First-principles data

| Crystal | Symmetry | System | Functional | Lowest optical phonon at the zone centre (negative if imaginary) [cm⁻¹] |
|---|---|---|---|---|
| Ta2CrCu | #225 | - | GAM | 152.4 |
| Cu3In2Ge | P6/mmm | on the lattice of Ni3In2Ge | PBEsol | 56.29 |